Calculated properties

compound  space group  case  method  remark  substitution energy [eV]
TaIr  No. 51  Ge_Ir (site 1 of 2), 1 out of 12  OFR2  -  1.16
MnGaGe  No. 129  Sn_Ge, 1 out of 8  MACE-MPA-0 (machine-learned potential)  -  0.59
Ir7Al  No. 225  Hg_Al, 1 out of 4  hybrid DFT (HSE06)  -  3.97
CaCu4Si3  No. 123  Bi_Si (5-fold site), 1 out of 12  hybrid DFT (HSE06)  -  0.27
HfPtSi  No. 62  Sb_Si, 1 out of 8  DFT (PBEsol)  -  1.98
A15 Nb3Au  -  Pt_Nb, 1 out of 24  DFT (r2SCAN)  -  -0.98
CsCl-type CoSi  Pm-3m  W substituting for Co, 1 in 16  PET-OMat-S (machine-learned potential)  -  1.23
CsHIF7  No. 2  Tl_Cs, 1 out of 4  DFT (PBEsol)  -  2.65
Ga2Al2NP3  No. 6  Cd_Al (site 1 of 4), 1 out of 8  DFT (PBEsol)  -  2.10
Zr6RuTe2  No. 157  I_Te, 1 out of 6  SOGGA  doubtful: it includes the strain energy of another functional's geometry  1.27
La2Pt3NiSi4  C222  Ge substituting for Si (site 2 of 3), 1 in 12  DFT (PBEsol)  -  0.47
Cs3NaPb4  P21/m  Sb substituting for Pb (5-fold site), 1 in 16  DFT (PBEsol)  doubtful  -0.16